Calculated properties

Ta8ScY7Sr16O48 (I4/m, No. 87) | r2SCAN | cell volume per atom 14 Å^3/atom
Mg5TeSe4 (I-4m2, No. 119) | r2SCAN+rVV10 | cell volume per atom 27 Å^3/atom